ωB97X-D3(BJ) predicts that gaseous PO2(OH) (name: hydroxodioxophosphorus) has a shortest P–O bond length (central atom to ligand) of 1.448 Å, a longest P–O distance from the central atom to a ligand of 1.576 Å, a minimum bond angle θ(O–P–O) of 113 deg and a largest O–P–O bond angle of 134 deg.